Computed values

formula, space group, method, result
La2RhCuGe2, #187, r²SCAN, density of states at the Fermi energy 0.81 per eV per atom
ZrNi2Pt, #123, r²SCAN, "unscreened free-electron (Drude) plasma energy 2.42 eV; minimum principal-axis bare plasma energy ħω_p,min 2.16 eV; lowest bulk plasmon energy 14.77 eV; solar absorptivity of the opaque material 40 %; T_vis of a 10 nm film 10 %; bandwidth of hyperbolic dispersion 0.00 eV"
MgHfCu2, #123, r²SCAN, fractional change in magnetic moment per fractional change in volume -0.68; K 90.0 GPa
Ta4CoNi, P4/mcc, r²SCAN, electric field gradient Vzz at Ta 9.49 ×10²¹ V/m²; Ta quadrupolar asymmetry parameter ηQ 0.73; absolute value of eQV_zz/h at the tantalum nucleus 727 MHz; highest nuclear quadrupole resonance frequency of tantalum 147 MHz; electric field gradient Vzz at Co 0.81 ×10²¹ V/m²; Co quadrupolar asymmetry parameter ηQ 0.00